HSE06 on r²SCAN geometries gives an O atom (bonded to 3 Ga; 2.52 Å from the defect) at an O vacancy (charge 0; the missing O was bonded to 1 Ga and 2 Zn; nearest metals Ga at 1.5 Å, Zn at 1.5 Å, Zn at 2.2 Å, Ga at 3.2 Å and Ga at 3.6 Å) in a-InGaZnO4 (remark: such values missed their lab check; a learned potential made the glass) a ¹⁷O NMR quadrupolar coupling parameter C_Q of 4.10 MHz.